Simulation summary

Calculations on ZnInGaO4 in R3m (temperature: 300, grain: 20, mass of: In, mass: 175.0) with Boltzmann equation in the hybrid HSE06, with In's mass set to 175 yield a direction-averaged κ_L (20 nm grains, 300 K, HSE06 phonon BTE, one element's mass modified) of 5.28 W/m·K.
With Boltzmann equation in the hybrid HSE06, with Te's mass set to 79, we obtain for CuAl3As2Te2 in P-4m2, no. 115 (temperature: 300, grain: 20, mass of: Te, mass: 79.0) a direction-averaged κ_L (20 nm grains, 300 K, HSE06 phonon BTE, one element's mass modified) of 3.21 W/m·K.